Formula	Space group	Theory	Result
Al5As2Sb3	I-4m2, no. 119	PBEsol	frequency of the lowest Γ-point optical mode (negative values denote imaginary frequencies) 52.00 cm-1
Cd2Be4S3Se3	P3m1, no. 156	PBEsol	harmonic mean of the directional hole effective masses 0.619 m_0; G_VRH 34.69 GPa; modulus of elasticity (Hill average) 89.60 GPa; elastic tensor component C11 111.8 GPa; elastic tensor component C12 45.20 GPa
Na2ScSbTe4	P2/m, no. 10	r2SCAN	harmonic mean of the directional hole effective masses 0.282 m_0
V2Sn	I4/mmm	r2SCAN	θ_D from elastic constants 418.3 K
NaN3	I4/mcm, no. 140	PET-MAD-S 1.6 (machine-learned potential)	volume 12.5 Å³ per atom
Ag2CdSiSe2S2	Pc, no. 7	MS-PBEl	m_e* 0.17 m_0
CaGaP	P4/nmm, no. 129	SevenNet-l3i5 (machine-learned potential)	volume 23.1 Å³ per atom
BaLa2O4	Fd-3m, no. 227	ωB97X	computed E_gap 9.42 eV